When TiO2:Al,F (rutile, 2 Al_Ti + 2 F_O in 8 f.u.) (most stable ordering identified (Cm), optimized at zero stress) is calculated with r2SCAN+rVV10 (remark: not checked against measurements), the fraction of O character at the top of the valence band is 0.95, the Ti contribution to the conduction band minimum is 0.92 and the O contribution to the conduction band minimum is 0.07.
When rocksalt MgO with 4 Mg replaced by Be in a supercell of 16 formula units (single quasirandom supercell, space group P1, (001) film with in-plane lattice fixed to that of TiN) is calculated with r2SCAN+rVV10 (remark: not checked against measurements), the fraction of O character at the top of the valence band is 0.97, the O contribution to the conduction band minimum is 0.51, the Mg contribution to the conduction band minimum is 0.34 and the Be contribution to the conduction band minimum is 0.15.
We ran r2SCAN+rVV10 on Sr-doped rutile TiO2 with 2 Sr replacing Ti and 2 O vacancies per 8 formula units (lowest-energy configuration found, zero stress, space group P1) (remark: not checked against measurements; the rutile cell is probably only metastable; the rutile cell is partly reconstructed; functionals give different forms of the rutile cell) and found that its fraction of O character at the top of the valence band is 0.94, its fraction of Ti character at the top of the valence band is 0.06, its Ti contribution to the conduction band minimum is 0.93 and its O contribution to the conduction band minimum is 0.06.
When perovskite CdZrO3 (stress-free, space group R3c) is calculated with r2SCAN+rVV10 (remark: not checked against measurements), the fraction of O character at the top of the valence band is 0.88, the fraction of Cd character at the top of the valence band is 0.11, the Cd contribution to the conduction band minimum is 0.50, the O contribution to the conduction band minimum is 0.40 and the Zr contribution to the conduction band minimum is 0.10.
When rutile TiO2 with 2 La for Ti and 2 interstitial H in 8 formula units (lowest arrangement found, stress-free, space group P-1) is calculated with r2SCAN+rVV10 (remark: not checked against measurements; the rutile cell is probably only metastable; the rutile cell is partly reconstructed), the fraction of O character at the top of the valence band is 0.96, the Ti contribution to the conduction band minimum is 0.92 and the O contribution to the conduction band minimum is 0.07.
We ran r2SCAN+rVV10 on rutile TiO2 with 2 Y for Ti and 1 O vacancy in 8 formula units (lowest arrangement found, (101) film clamped to the lattice of IrO2, space group P1) (remark: not checked against measurements; the rutile cell is partly reconstructed) and found that its fraction of O character at the top of the valence band is 0.93, its Ti contribution to the conduction band minimum is 0.89 and its O contribution to the conduction band minimum is 0.08.
We ran r2SCAN+rVV10 on Ba-substituted perovskite SrZrO3 (6 Ba on Sr sites per 8 formula units) (one special quasirandom structure, stress-free, space group P21/m) (remark: not checked against measurements; its symmetry isn't settled) and found that its fraction of O character at the top of the valence band is 0.98, its Zr contribution to the conduction band minimum is 0.87, its O contribution to the conduction band minimum is 0.06 and its Ba contribution to the conduction band minimum is 0.05.
When TiO2:Ba,F (rutile, 1 Ba_Ti + 2 F_O in 16 f.u.) (lowest-energy configuration found, zero stress, space group P1) is calculated with r2SCAN+rVV10 (remark: not checked against measurements; the rutile cell is partly reconstructed; the rutile cell can't hold a distortion that may lower it), the fraction of O character at the top of the valence band is 0.97 and the Ti contribution to the conduction band minimum is 0.96.
We ran r2SCAN+rVV10 on perovskite BaTiO3 ((001) film at -1% biaxial strain, space group Cm) (remark: not checked against measurements; functionals give different space groups) and found that its fraction of O character at the top of the valence band is 0.99, its Ti contribution to the conduction band minimum is 0.93 and its O contribution to the conduction band minimum is 0.06.
When the perovskite modification of LaScO3 ((111)-oriented film under -2% biaxial strain, space group P21/c) is calculated with r2SCAN+rVV10 (remark: not checked against measurements), the fraction of O character at the top of the valence band is 0.95, the Sc contribution to the conduction band minimum is 0.58, the La contribution to the conduction band minimum is 0.37 and the O contribution to the conduction band minimum is 0.05.
We ran r2SCAN+rVV10 on anatase TiO2 with 4 Al for Ti and 2 O vacancies in 8 formula units (lowest arrangement found, stress-free, space group P1) (remark: not checked against measurements; the anatase cell is probably only metastable; the anatase cell is partly reconstructed) and found that its fraction of O character at the top of the valence band is 0.96, its Ti contribution to the conduction band minimum is 0.92 and its O contribution to the conduction band minimum is 0.07.
We ran r2SCAN+rVV10 on Ba-substituted perovskite SrTiO3 (1 Ba on Sr sites per 4 formula units) (film orientation: (110), biaxial strain: +2%, SG: Pm) (remark: not checked against measurements; for one orientation of the dopants) and found that its fraction of O character at the top of the valence band is 0.99, its Ti contribution to the conduction band minimum is 0.91 and its O contribution to the conduction band minimum is 0.07.